Calculated properties

## (10-10) IrGa2 surface [No. 189], film 12.3 angstroms in thickness
GAM results
density of states within about 0.2 eV of the Fermi level: 0.471 states/eV per atom

## RuCoPbO6 [P312], (11-20) surface, 5.0 Å film
DFT (r2SCAN) results
surface energy: 0.69 J/m²

## (1 0 0) Au8In surface [No. 12], film 17.2 angstroms in thickness
HSE12s results
density of states within about 0.2 eV of the Fermi level: 0.240 states/eV per atom

## scandium digermanide (ScGe2) [No. 15]
optB88-vdW results
density of states within about 0.4 eV of the Fermi level: 0.426 states/eV per atom

## (0 0 1) YNi4Sn6 surface [No. 121], film 4.6 angstroms in thickness
DFT (LDA) results
remark: doubtful: it includes the strain energy of another functional's geometry
surface energy: 1.25 J/m²

## LaCo2GeN [Cmcm]
hybrid DFT (HSE06) results
remark: doubtful: the cell isn't fully relaxed
net magnetic moment: 0.83 μB per atom

## PtAuAg2 [No. 187]
DFT (LDA) results
density of states within about 0.2 eV of the Fermi level: 0.346 states/eV per atom
mean Fermi velocity: 9.297 10⁵ m/s

## CaLa2Cu2O6 [No. 139]
DFT (r2SCAN) results
formation energy: -2.54 eV per atom